DFT results

[r2SCAN] anatase TiO2 in I41/amd, Fe on Ti's site, net spin 3 μB at charge +1 and 4 μB at charge 0 (remark: the same atoms are lower as another defect; such values missed their lab check): relaxation energy (charge +1, from the geometry of charge 0) = 0.82 eV, Huang Rhys factor (charge +1, from the geometry of charge 0) = 13, effective phonon energy (charge +1, along the +1/0 configuration coordinate) = 52 meV, relaxation energy (charge 0, from the geometry of charge +1) = 0.94 eV, Huang Rhys factor (charge 0, from the geometry of charge +1) = 15, effective phonon energy (charge 0, along the +1/0 configuration coordinate) = 57 meV
[HSE06] ZrSiO4 in I41/amd, P on Si's site, net spin 1 μB at charge 0 and 0 μB at charge -1, in a metastable form at charge 0 (remark: one charge is never the lowest (negative U); it has rearranged away from the named sites; such values missed their lab check): relaxation energy (charge 0, from the geometry of charge -1) = 2.83 eV, relaxation energy (charge -1, from the geometry of charge 0) = 2.14 eV